First-principles data

Task: estimate the r²SCAN+rVV10 result for Ca2Au2Bi (P4/mbm).
Answer: magnitude of the Bi quadrupole coupling constant 87.6 MHz and maximum bismuth nuclear quadrupole resonance (NQR) frequency 14.6 MHz

Q: What does r2SCAN meta-GGA give for Ba2Pt2Zn (Immm, No. 71)?
A: The magnitude of the Zn quadrupole coupling constant is 27.1 MHz and the maximum zinc nuclear quadrupole resonance (NQR) frequency is 7.46 MHz.

Task: estimate the r2SCAN meta-GGA result for BaSrAuGeSi2 (Fmmm).
Answer: magnitude of the Sr quadrupole coupling constant 9.21 MHz, maximum strontium nuclear quadrupole resonance (NQR) frequency 1.41 MHz, electric field gradient Vzz at Ge -6.58 ×10²¹ V/m², η of the EFG at Ge 0.46, magnitude of the Ge quadrupole coupling constant 31.2 MHz and maximum germanium nuclear quadrupole resonance (NQR) frequency 5.11 MHz

Task: estimate the r2SCAN meta-GGA result for Na3HfV2S6 (C2/m, No. 12).
Answer: magnitude of the V quadrupole coupling constant 5.89 MHz and maximum vanadium nuclear quadrupole resonance (NQR) frequency 1.22 MHz

Q: What does r2SCAN meta-GGA give for Zr3CoIr2ZnAl2 (Amm2)?
A: The magnitude of the Zn quadrupole coupling constant is 4.69 MHz, the maximum zinc nuclear quadrupole resonance (NQR) frequency is 1.34 MHz, the electric field gradient Vzz at Al is 0.77 ×10²¹ V/m², the η of the EFG at Al is 0.23, the magnitude of the Al quadrupole coupling constant is 2.72 MHz and the maximum aluminum nuclear quadrupole resonance (NQR) frequency is 0.808 MHz.

Task: estimate the r2SCAN meta-GGA result for Y5Co2Cu (I4/mcm, No. 140).
Answer: magnitude of the Cu quadrupole coupling constant 5.49 MHz and maximum copper nuclear quadrupole resonance (NQR) frequency 2.76 MHz

Q: What does r2SCAN meta-GGA give for CaNi5Ga2 (Immm, No. 71)?
A: The magnitude of the Ga quadrupole coupling constant is 15.2 MHz and the maximum gallium nuclear quadrupole resonance (NQR) frequency is 7.93 MHz.

Q: What does r²SCAN+rVV10 give for BaMgSe2 (Cmcm, No. 63)?
A: The magnitude of the Mg quadrupole coupling constant is 3.61 MHz and the maximum magnesium nuclear quadrupole resonance (NQR) frequency is 1.05 MHz.